Computed values

decomposition of surface-bound CH3CH2I to surface-bound C2H5 and I on Ir(111) already carrying 4.8 I adatoms per nm², supercell area of 1.03 nm² by harmonic transition-state theory on r²SCAN+rVV10//rev-vdW-DF2 (remark: the same calculation in rev-vdW-DF2 missed its lab check on clean surfaces' barriers; further bonds break past the saddle) => 200 °C forward rate constant, log10(k/s⁻¹) 10.2, 300 °C forward rate constant, log10(k/s⁻¹) 10.6, 400 °C forward rate constant, log10(k/s⁻¹) 10.9, common logarithm of the rate constant of the back reaction in s⁻¹ per site, at 300 °C and unit coverages 4.5
reaction Rh(EtCp)(cod)* + H* → Rh(cod)* + EtCpH* on Rh(111) precovered with 10.2 H per nm², 1.57 nm² cell, EtCpH: 1-ethylcyclopentadiene, cod: 1,5-cyclooctadiene by harmonic transition-state theory on r²SCAN+rVV10//rev-vdW-DF2 (remark: the same calculation in rev-vdW-DF2 missed its lab check on clean surfaces' barriers; the barrier may be too high, as the path starts above the reactants' lowest state; the path may rise further; a lower path may have been missed; only an estimate, as no saddle converged; the slab's lower magnetic state isn't used; may be too fast, as any rise to the separated fragments isn't counted) => log10(k_f/s⁻¹) at 200 °C, per site at unit coverages 1.0, log10(k_f/s⁻¹) at 300 °C, per site at unit coverages 3.0, log10(k_f/s⁻¹) at 400 °C, per site at unit coverages 4.5